{"compound": "Pnma NiSi(001) on R-3c RhF3(01-12)", "method": "r²SCAN+rVV10", "smallest cross-interface atomic separation [Å]": 1.80, "interface dipole [eV]": -3.17}